{"compound": "gas-phase ligand-exchange reaction WO(CH3)3Cl + Al(CH3)3 → WO(CH3)4 + Al(CH3)2Cl", "method": "ωB97X-D3(BJ)", "entropy change of the reaction at 298 K and 1 bar [J/(mol K)]": 7.7, "change in zero-point energy on reaction [kJ mol⁻¹]": -3.2}
{"compound": "dissociation of surface-bound cyclo[CH2CH2CH2CHCH] into cyclo[CH2CH2CHCHCH]* and H* on NiAl(100) terminated by Al", "method": "rev-vdW-DF2", "remark": "not checked against measurements", "reaction energy at infinite separation of the adsorbed species [eV]": -0.34}
{"compound": "rutile O2Sn", "space_group": "P42/mnm, No. 136", "system": "Hg-for-Sn substitution, total spin moment of 2 μB in the 0 charge state and 1 μB in the -1 charge state", "method": "HSE06 hybrid DFT", "remark": "from an extrapolated curve; such barriers missed their lab check, and real ones can be far lower", "classical activation energy for electron capture at charge 0, from the CC diagram [eV]": 0.09}
{"compound": "acid hydrolysis of the Si-C bond of SiF3-C2H5 by H3O⁺ in water (cluster model of an as-deposited or plasma-treated low-k film)", "system": "microsolvated by 3 extra waters, 1 mol/L etchant, associative route", "method": "LC-ωPBE-D3(BJ)/SMD//B3LYP-D4", "remark": "this method missed its lab check; the change with temperature is unreliable; probably too high, as the hydronium must stay beside the bond", "lg(k/s⁻¹) per bond from Eyring theory at 80 °C and c(etchant) = 1 mol/L": -15.5, "lg(k/s⁻¹) per bond from Eyring theory at 160 °C and c(etchant) = 1 mol/L": -12.3}
{"compound": "pristine monoclinic ZrO2(-111)", "system": "ligand transfer O* + BBr3 → O-BBr2* + Br*, which hands Br to a top Zr atom (originally bonded to 6 O), surface unit cell of 1.33 nm²", "method": "r2SCAN+rVV10", "remark": "the saddle covers only a later part of the step", "Br-Zr separation at the saddle point (bond formed in the reaction) [angstrom]": 4.21, "B-O separation at the saddle point (bond formed in the reaction) [angstrom]": 1.33, "B-Br separation at the saddle point (bond broken in the reaction) [angstrom]": 2.52, "lower bound on the imaginary frequency of the transition state [cm^-1]": 97}
{"compound": "diamond-cubic Ge", "space_group": "Fd-3m, No. 227", "system": "Sn at a substitutional site paired with interstitial H, at the measured lattice, charge 0, spin 1/2, about C3v symmetry, nucleus: Ge with 4 Ge at 2.45 Å, 4.11 Å from the atom with the most spin, mean of 3 alike", "method": "r2SCAN on HSE06 geometries", "remark": "this charge is never the stable one; sensitive to the k-mesh", "net unpaired spin inside the atomic Voronoi polyhedron [electrons]": 0.021}
{"compound": "rutile O2Ti", "space_group": "P42/mnm, No. 136", "system": "Y-for-Ti substitution, charge 0, spin 1/2, about C1 symmetry, nucleus: O with 3 Ti at 1.92 to 2.05 Å, 2.75 Å from the atom with the most spin", "method": "PBEsol on HSE06 geometries", "remark": "the sign means little, as η is near 1", "¹⁷O CQ [MHz]": 0.88}
{"compound": "clean C54-TiSi2(001)", "system": "intact adsorbed CF3, 0.64 nm⁻² coverage", "method": "r2SCAN on r2SCAN+rVV10 geometries", "remark": "the thin slab distorts; the surface is metastable, as it has a lower form", "work function of the adsorbate-covered surface [eV]": 3.93}
{"compound": "monoclinic HfO2", "space_group": "P21/c, No. 14", "system": "Nb-for-Hf substitution paired with a S-for-O substitution, charge -1, spin 1, on the O site with 3 Hf at a mean 2.08 Å, about C1 symmetry, nucleus: Nb with 6 O at 2.16 to 2.25 Å and 1 S at 2.34 Å, part of the defect and with the most spin", "method": "DD-PBE0 on HSE06 geometries", "remark": "transition-metal guests' couplings missed their lab check; much of the isotropic part may be the PAW potential's error; the PAW potential put a test molecule's isotropic part far off; the orbital term is left out, and may be large", "isotropic HFCC of niobium-93 [MHz]": -219}
{"compound": "NiSi2", "space_group": "Fm-3m, No. 225", "system": "Rh in solid solution, chemical-potential range limited by precipitation of the pure elements or by vacancies forming spontaneously, without other compounds as competing phases", "method": "r2SCAN meta-GGA", "remark": "this method missed its lab check; may not be converged with the cell's size; this route is in doubt", "Ni-rich equilibrium activation enthalpy of diffusion via V_Si, with its most stable site as the zero of energy [eV]": 1.95, "equilibrium activation energy for diffusion by the Si vacancy mechanism, relative to its most stable site (Si-rich limit) [eV]": 2.56}
{"compound": "cubic O3Y2", "system": "Hf-for-Y substitution paired with interstitial H, charge +1, spin 1/2, on the Y site with 6 O at a mean 2.28 Å, about C1 symmetry, nucleus: H with 6 O at 2.38 to 2.59 Å and 4 Y at 2.41 to 2.49 Å, part of the defect and with the most spin", "method": "PBEsol on HSE06 geometries", "remark": "this charge is never the stable one", "¹H Fermi contact coupling [MHz]": 900, "T(¹H) (A∥ = A_iso + 2T) [MHz]": 0.85, "net unpaired spin inside the atomic Voronoi polyhedron [electrons]": 0.520}
{"compound": "In-Ga-Zn oxide (amorphous, 1:3:6 metal atomic ratio)", "system": "O atom (bonded to 4 Zn; to 5 Zn without the defect; 3.06 Å from the defect) at an O vacancy holding one H (charge +1; as H on metal; the missing O was bonded to 1 Ga and 3 Zn; nearest metals Zn at 1.7 Å, Zn at 2.1 Å, Ga at 2.7 Å, Zn at 2.7 Å and Ga at 3.5 Å)", "method": "r2SCAN meta-GGA", "remark": "such values missed their lab check; a learned potential made the glass; the sign means little, as η is near 1", "¹⁷O quadrupole coupling C_Q (eQV_zz/h) [MHz]": -2.62, "quadrupole asymmetry parameter η": 0.91}
{"compound": "(101)-oriented alpha-cristobalite SiO2 with 4.9 Q3 Si-OH surface sites per nm²", "system": "loss peak (mostly the O-H stretch of hydrogen-bonded OH bonded to Si; the lower in wavenumber of 2 such) in the infrared difference spectrum (after less before, reacting groups only, field normal to the surface, 20 cm-1 line width) of the step Ge-O-H* + Hf(NMe2)4 → Ge-O-Hf(NMe2)3* + HNMe2 (earlier: GeCl4 binds at O-H and loses Cl as HCl, then H2O replaces the grafted group's Cl with OH, releasing HCl (three times)), 1.6 nm² supercell", "method": "r2SCAN+rVV10", "remark": "not checked against measurements; the product may have lower forms", "IIR lost per cell (one line of equal height) [km/mol]": 97}
{"compound": "the gas-phase dissociative ionization e⁻ + FeCp(OH) → Fe(OH)⁺ + Cp + 2 e⁻", "method": "CCSD(T)//ωB97X-D3(BJ)", "remark": "not checked against measurements", "thermochemical reaction threshold ΔE(0 K) [eV]": 11.47}
{"compound": "NTa2", "space_group": "P-31m, No. 162", "system": "B at a vacancy trap on the N sublattice, lowest-energy N site, B coordinated to 6 Ta", "method": "r2SCAN meta-GGA", "B Bader charge [e]": -1.75, "B Bader volume [Å3]": 11.0}
{"compound": "Mo(110) with no preadsorbed species", "system": "band of the Pt-C stretch of CH3 bonded to Pt (mixed with the Pt-C stretch of CH3 bonded to two Mo and Pt; one mode per cell) at the reacting site after the step Pt(MeCp)Me3 → Pt(MeCp)Me2* + Me*, 1.1 nm² supercell", "method": "DFT (PBEsol)", "remark": "other bonds also changed, which the equation doesn't show; the product may have lower forms", "mean length of the bonds involved in the stretch [angstrom]": 2.100}
{"compound": "amorphous In-Zn oxide (In:Zn = 1:5)", "system": "O atom (bonded to 4 Zn; 3.37 Å from the defect) at an O vacancy (charge 0; the missing O was bonded to 1 In and 3 Zn; nearest metals Zn at 1.7 Å, Zn at 1.9 Å, Zn at 2.0 Å, In at 2.6 Å and Zn at 3.1 Å)", "method": "r2SCAN meta-GGA", "remark": "not checked against measurements; a learned potential made the glass; it may ionize in a larger cell; with the core hole its sign may differ", "O 1s binding energy shift in the initial-state approximation, relative to the O mean in the pristine film [eV]": -0.40, "O 1s binding energy shift without final-state effects, relative to the same atom in the absence of the defect [eV]": -0.18}
{"compound": "interstitial Al atom in amorphous hydrogenated silicon carbonitride, a-SiCN:H, containing 21 at.% H", "system": "total charge 0, sample mean over the set of cells", "method": "r2SCAN+rVV10 on r2SCAN geometries", "remark": "not checked against measurements; the glass is a bond-switching model; the guest binds to a flaw of the glass in some cells", "energy barrier to migrate 10 Å from the most stable site [eV]": 4.55}
{"compound": "reaction Sc(N(CH3)2)* + H* → Sc* + HN(CH3)2* on Sc/Si-terminated ScSi(010) (axes c < a < b)", "method": "optB88-vdW//rev-vdW-DF2", "remark": "this method puts whole depositions too far uphill", "reaction energy at infinite separation of the adsorbed species [eV]": 1.31}
{"compound": "H_i near the SiO2/Al0.25Ga0.75N interface, both polar faces of Al0.25Ga0.75N", "system": "1.5 Å deep in a-SiO2 beyond interface no. 1 (metal-polar Al0.25Ga0.75N(0001)), attached to 1 N at charge state +1, to 1 Al at charge state -1", "method": "HSE06 hybrid DFT", "remark": "one site in one model; shallow levels aren't counted; its depth differs with its charge", "most stable defect charge state with the Fermi energy at the valence-band maximum of Al0.25Ga0.75N [e]": 1, "stable charge state for the Fermi level at the Al0.25Ga0.75N conduction band minimum [e]": -1}
{"compound": "CH3O adsorbed on Ir(211) precovered with 1.6 hfac per nm²", "system": "1.82 nm² cell, hfac: hexafluoroacetylacetonate", "method": "optB88-vdW//rev-vdW-DF2", "remark": "the same calculation in rev-vdW-DF2 missed its lab check on clean surfaces; the clean surface's cell may differ in width", "ΔE_ads relative to the clean surface (positive = weaker adsorption) [eV]": -0.15}
{"compound": "wurtzite InN", "space_group": "P63mc, No. 186", "system": "interstitial Au", "method": "r2SCAN with HSE06 band edges", "remark": "a lower state may be missing; a further charge may be stable; this method missed its lab check", "most positive stable charge state [e]": 1, "lowest stable net charge [e]": 0.00}
{"compound": "MgO", "space_group": "Fm-3m, No. 225", "system": "O recoil, T = 0 K, 184 atoms, CN = 6 (Mg), initial velocity along [0.63 1 -0.58], 40° off the PKA→bonded neighbor vector, impact parameter b = 0.9 Å to Mg 3.5 Å ahead", "method": "r2SCAN molecular dynamics", "max. KE of any other atom (E_PKA = 88.7 eV) [eV]": 33.2}
{"compound": "hexagonal La2O3", "space_group": "P-3m1, No. 164", "system": "Sb-for-La substitution, total magnetization (μB): 0 for q = +2, 1 for q = +1, metastable minimum for q = +2", "method": "DD-r2SCAN + one-dimensional multiphonon theory with HSE06 coupling", "remark": "one charge is never the lowest (negative U); the host also self-traps holes; depends on where the coupling is taken; such values missed their lab check badly, and real capture can be far faster", "direct multiphonon-emission cross section for valence-band hole capture at room temperature, q = +1 [cm²]": 1.6e-18}